DFT results

Within PET-MAD-S 1.6 (machine-learned potential), RbAgSe in P4/nmm (remark: without LO-TO splitting) is found to have a top zone-centre optical mode of 134 1/cm.